## ordered LiTa$_{0.5}$Nb$_{0.5}$O$_{3}$ in P4/m
RPBE results
volume: 11.8 Å³/atom

## InSe in P6$_{3}$/mmc
r²SCAN+D4 results
volume: 25.1 Å³/atom